DFT results

Compound, Case, Method, Remark, Result
SiH2Cl2* → SiH2Cl* + Cl* over Si-terminated NbSi2(10-12) in the presence of 3.9 N(CH3)2 per nm², 1.53 nm² cell, rev-vdW-DF2, not checked against measurements; an adsorbed state may be short-lived; it may split as it lands; the surface itself rearranges, ΔE_rxn (species adsorbed separately) -0.93 eV
surface reaction CHCCHCHO(ads) + O(ads) → CHCCHCO(ads) + OH(ads) on Rh(100), -, rev-vdW-DF2, not checked against measurements, ΔE_rxn (species adsorbed separately) 0.04 eV
C2H4* → 2 CH2* on Co/Si-terminated CoSi2(110), -, optB88-vdW//rev-vdW-DF2, not checked against measurements, ΔE_rxn (species adsorbed separately) -0.13 eV
amorphous Ta3N5, "reaction Ta-N + HBr → Ta-Br + H-N of one molecule with one Ta-N bond, at one 1.93 Å bond picked for a low transition state, with the attacked Ta bonded to 6 N, and the leaving N to 2 Ta at an angle of 145° to the bond", r2SCAN+rVV10, this method missed its lab check on reaction energies; a learned potential made the glass; other bonds change too; the search is unsure in glasses with a metal; the molecule falls apart with no barrier; the attacked bond doesn't fully break, "ΔE_rxn (vs. free molecule + empty glass, negative = favourable) 0.03 eV"
reaction Al(CH3CH(CH2)CH3)(iPr-amd)* → Al(iPr-amd)* + CH3CH(CH2)CH3* on Al/Cu-terminated η2-CuAl(001) (axes b < c < a), "iPr-amd: N,N'-diisopropylacetamidinate", RPBE//rev-vdW-DF2, this method puts whole depositions too far uphill, ΔE_rxn (species adsorbed separately) -0.04 eV
bare monoclinic HfO2(-111), "reaction SiH3* → SiH2* + H* (further dissociation; following SiH3(NiPr2) → SiH3* + NiPr2*; the grafted Si is bonded to one O of the surface), 1.31 nm² cell", RPBE//r2SCAN+rVV10, not checked against measurements, "ΔE_rxn 0.96 eV; reaction energy (to the product, at the best site found) -0.20 eV"
otherwise clean Ge(001)-2×1, "reaction NH* → N* + H* (decomposition of an adsorbed fragment; the group's H moves to a surface Ge atom that is bonded to its site) bridging neighbouring atoms of two dimers in one row (Ge and Ge), 2.56 nm² cell", rev-vdW-DF2//r2SCAN+rVV10, not checked against measurements; the surface rearranged as it relaxed, reaction energy (ΔE_rxn) 1.04 eV
clean AlAs(001)-c(4×4)β, "reaction H2(g) → H* + H* (dissociative adsorption) at the two atoms of one dimer (bare As and bare As), the dimer is the middle one of its block, 1.28 nm² cell", rev-vdW-DF2//r2SCAN+rVV10, not checked against measurements; other bonds change too, reaction energy relative to the separated reactants 1.23 eV
the reaction C2H5* → CH3* + CH2* on Al-terminated D023-ZrAl3(110), -, rev-vdW-DF2, not checked against measurements, ΔE_rxn (species adsorbed separately) -0.31 eV
hydrogen transfer to the surface (SiH2Cl2* → SiHCl2* + H*) on Si-terminated Mo3Si(110) with an initial Si adatom density of 8.9 nm⁻², 1.35 nm² cell, rev-vdW-DF2, not checked against measurements, ΔE_rxn (species adsorbed separately) -0.84 eV
splitting of chemisorbed SiBr3I into adsorbed SiBr2I and a bromine adatom on Si-terminated Mo5Si3(110), -, r2SCAN+rVV10//rev-vdW-DF2, not checked against measurements, ΔE_rxn (species adsorbed separately) -1.76 eV
F transfer from adsorbed SiF2I2 to the Ni/Si-terminated NiSi(010) surface (unit cell with b < a < c) to give SiFI2* and F*, -, r2SCAN+rVV10//rev-vdW-DF2, not checked against measurements, ΔE_rxn (species adsorbed separately) -1.39 eV
"zinc-blende-structure ZnS(110), clean", "etch step *Zn + *SH + HCl(g) → *Zn-Cl + H2S(g) (HCl turning SH into H2S; once the site has reacted with 1 HCl), 1.22 nm² cell", HSE06-D3(BJ)//r2SCAN+rVV10, not checked against measurements; the product is barely a minimum, "reaction energy from the separated reactants to the adsorbed products, before desorption 0.16 eV"
clean m-ZrO2(-111), "etch step *OH + *OH → *O + H2O(g) (H2O forming from OH and a neighbouring OH; once the site has reacted with 2 HCl), 1.33 nm² cell", rev-vdW-DF2//r2SCAN+rVV10, not checked against measurements; other bonds change too; the initial surface may have a lower form, "reaction energy to the separated products, at the best site found 1.17 eV"
HCOOH* → COOH* + H* on Ru(0001) precovered with 2.9 PF3/nm², 1.02 nm² cell, r2SCAN+rVV10//rev-vdW-DF2, not checked against measurements, ΔE_rxn (species adsorbed separately) -0.72 eV
"cyclo[CH(SiH3)CHCHCHCH]* → cyclo[CH(SiH2)CHCHCHCH]* + H* step on ZrSi2(021) (Si termination, axes c < a < b)", -, rev-vdW-DF2, not checked against measurements, ΔE_rxn (species adsorbed separately) -0.78 eV
"Si0.5Ge0.5(100)-(2×1) surface, each dimer atom capped by one Cl", "etch step (*Ge)(*GeCl)(*Si)SiCl + H(g) → Si-H-Ge, with the radical bridging the two atoms whose bond has parted (H• breaking the Si-Ge back bond, from the Si side), 1.22 nm² cell", rev-vdW-DF2//r2SCAN+rVV10, not checked against measurements; one random arrangement of the alloy; the product isn't quite the equation's, "reaction energy relative to the separated reactants, at the most favorable site found -1.11 eV"
CH3O(ads) → HCHO(ads) + H(ads) on RuAl(110) with mixed Al/Ru termination, -, optB88-vdW//rev-vdW-DF2, not checked against measurements, ΔE_rxn (species adsorbed separately) 0.00 eV
reaction Ir(MeCp)(chd)* → Ir(chd)* + (MeCp)* on Ir(111) precovered with 5.6 CO per nm², "1.61 nm² cell, chd: 1,3-cyclohexadiene", RPBE//rev-vdW-DF2, "this method puts whole depositions too far uphill; includes a transfer of charge that depends on the cell, and is probably overstated", ΔE_rxn (species adsorbed separately) -1.09 eV
α-cristobalite SiO2(101) with 4.9 single Si-OH groups per nm², "reaction O-Sb(NMe2)2* + H → O-Sb(NMe2)* + HNMe2 (ligand's removal by a hydrogen atom; following O-H* + Sb(NMe2)3 → O-Sb(NMe2)2* + HNMe2; the grafted Sb is bonded to one O of the surface), 1.63 nm² cell", ωB97M-V//r2SCAN+rVV10, not checked against measurements, energy of reaction between isolated reactants and isolated products -1.49 eV
the reaction Al(N(CH3)2)(iPr-amd)* → Al(iPr-amd)* + N(CH3)2* on Al-terminated Ni2Al3(10-11), "iPr-amd: N,N'-diisopropylacetamidinate", optB88-vdW//rev-vdW-DF2, this method puts whole depositions too far uphill, ΔE_rxn (species adsorbed separately) -0.01 eV
amorphous SnO2, "reaction Sn-O + H2O → Sn-OH + H-O of one molecule with one Sn-O bond, at one 2.04 Å bond picked as typical, with the attacked Sn bonded to 7 O, and the leaving O to 3 Sn at angles of 109° and 133° to the bond", PBE0-D3(BJ) on r2SCAN+rVV10 geometries, the same calculation in r2SCAN+rVV10 missed its lab check on reaction energies; a learned potential made the glass; other bonds change too; the search is unsure in glasses with a metal, "ΔE_rxn (vs. free molecule + empty glass, negative = favourable) 0.97 eV"
SiH2I2* → SiHI2* + H* on the Si-terminated tetragonal WSi2(112) surface with 4.0 N(CH3)2/nm² preadsorbed, 1.24 nm² cell, rev-vdW-DF2, not checked against measurements, ΔE_rxn (species adsorbed separately) -0.40 eV
the reaction HCHO* → CH2* + O* on Mo(110) precovered with 2.3 (Cp) per nm², 1.75 nm² cell, optB88-vdW//rev-vdW-DF2, not checked against measurements, ΔE_rxn (species adsorbed separately) -1.68 eV
(110) MgF2 surface, "ligand transfer F* + SiCl2(CH3)2 → Cl* + SiFCl(CH3)2, which hands Cl to a top Mg atom (originally bonded to 5 F), 1.58 nm² cell", ωB97M-V//r2SCAN+rVV10, not checked against measurements; the ligand ends on another atom, energy of the separated products relative to the most strongly bound state found 1.37 eV
reaction Mo((CH3)3CN)(N(CH3)2)* → Mo(N(CH3)2)* + (CH3)3CN* on Mo/Si-terminated tetragonal MoSi2(110), -, rev-vdW-DF2, this method puts whole depositions too far uphill, ΔE_rxn (species adsorbed separately) 0.39 eV
the reaction Hf(NH)Br* → Hf(HBr)N* on Hf/N-terminated HfN(100), -, rev-vdW-DF2, this method puts whole depositions too far uphill, ΔE_rxn (species adsorbed separately) 3.33 eV
dissociation of adsorbed SiH3OC(CH3)(CHC(CH3)(O)) into acac* and SiH3* on Pt(111), acac: acetylacetonate, RPBE//rev-vdW-DF2, "not checked against measurements; a lower, chelated state may have been missed", ΔE_rxn (species adsorbed separately) -0.42 eV
amorphous SiBCN containing 8 atomic percent hydrogen (modeled as Si28B24N54C8H10), "reaction Si-N + CH3OH → Si-OCH3 + H-N of one molecule with one Si-N bond, at one 1.77 Å bond picked for a low transition state, with the attacked Si bonded to 3 N and 1 C, and the leaving N to 1 H, 1 B and 1 Si at angles of 108° and 146° to the bond", rev-vdW-DF2 on r2SCAN+rVV10 geometries, the same calculation in r2SCAN+rVV10 missed its lab check on reaction energies; the glass is a bond-switching model; other bonds change too; this glass's gap and easiest reactions may be those of defects, "ΔE_rxn (vs. free molecule + empty glass, negative = favourable) -1.50 eV"
reaction Ti(CH3)(Cp)* → Ti(Cp)* + CH3* on Si/Ti-terminated Ti5Si3(0001), -, rev-vdW-DF2, this method puts whole depositions too far uphill; the program warned about an electronic state, ΔE_rxn (species adsorbed separately) -0.81 eV
F-terminated Si(110) with one F per top-layer Si atom, "etch step F(g) → F (on its neighbour Si), with the surface's Si-Si parted (the first reaction of F• near the Si-Si chain bond of (*Si)(*SiF)2SiF), 1.25 nm² cell", r2SCAN+rVV10, not checked against measurements, reaction energy from the separated reactants to the product -3.58 eV
W(CH3)Br4* dissociation into WBr4* and CH3* on W(110), -, optB88-vdW//rev-vdW-DF2, this method puts whole depositions too far uphill, ΔE_rxn (species adsorbed separately) -0.84 eV